Computed values

## CsTlIn2I4 (P2/m)
DFT-LDA results
remark: doubtful
electron effective mass: 0.34 m_e

## Ga2AlPSb2 (Imm2)
DFT-LDA results
remark: doubtful: the gap is so narrow that the bands may be crossed or inverted
calculated smallest direct gap: 0.123 eV

## Y4ZrCu (P4/mmm)
vdW-DF2 results
formation energy: -0.1 eV/atom

## pyroxene-type BiGaO3
HSE results
calculated band gap: 3.1 eV